Computed values

Task: estimate the r²SCAN with HSE06 band edges result for Ga on the Ca site in CaGa₂S₄ (Fddd) (Wyckoff position 8a (0.12, 0.12, 0.12)).
Answer: ε(1+/0) − Ev 1.37 eV, Ec − ε(1+/0) 2.58 eV, ε(0/1-) − Ev 1.56 eV and Ec − ε(0/1-) 2.39 eV

Task: estimate the r²SCAN result for Cl diffusing interstitially in zinc blende ZnSe (1+ charge state) (remark: this method missed its lab check).
Answer: 3D migration barrier 0.59 eV